Calculated properties

GGA-PBEsol gives Ba2BrLiO2 (R-3m) an energy of formation of -2.35 eV per atom.
optB88-vdW predicts that Au2SSnTe3Zn (Cm) has a calculated band gap of 0.00 eV.